An O vacancy holding one H (charge 0; as H on metal; the missing O was bonded to 2 In, 1 Ga and 1 Zn; nearest metals Zn at 1.6 Å, In at 2.1 Å, In at 2.7 Å, Ga at 3.2 Å and Zn at 3.5 Å) in low-density amorphous InGaZnO₄ (5.53 g/cm³) was studied in DFT (r2SCAN) (remark: not checked against measurements; a learned potential made the glass; this form is never the stable one in HSE06), where its standard deviation of the whole ESR pattern from In, Ga and H hyperfine splittings equals 508.6 mT, its standard deviation of the whole ESR pattern from In, Ga and H hyperfine splittings (without the nucleus that adds most) equals 31.5 mT and its participation ratio of the spin (as a share of a cell of about 170 atoms) equals 0.037. Within HSE06 ΔSCF on r2SCAN+rVV10 geometries, a C atom (in a molecule with no bond to the surface; bonded to 3 H and C; C-C 1.53 Å; one of 2 alike) of intact adsorbed Zr(NEtMe)4 on amorphous SiO₂ with a surface OH density of 4.1 nm⁻² (coverage 0.69 × 10¹⁴ cm⁻²) (remark: its lab check passed, but had no case like this; one small patch, and a learned potential made the glass; the surface is metastable, as it has a lower form; at best metastable, as a reacted form is lower) is found to have a core-level C 1s binding energy (from the vacuum level of the adsorbate-free surface, calibrated to one measured line) of 290.66 eV.